First-principles data

Within rev-vdW-DF2, WOCl4* dissociation into WCl4* and O* on the Si-terminated (112) surface of tetragonal WSi2 with 5.6 preadsorbed I atoms per nm² (slab area 1.24 × 10⁻¹⁴ cm² per cell) (remark: the layer has a lower arrangement that the search missed; the barrier may be too high, as the path starts above the reactants' lowest state; the surface itself rearranges; the layer rearranges into a higher form than its reference, and a lower one may exist; may include a further rebuilding of the surface) is found to have a W-O distance in the transition state (breaking bond) of 3.05 Å, a magnitude of the transition state's imaginary frequency (rigid slab) of 20 cm-1, a net Bader charge on the adsorbate in the transition state of -1.52 e and a zero-point correction to the forward barrier of 0.00 eV.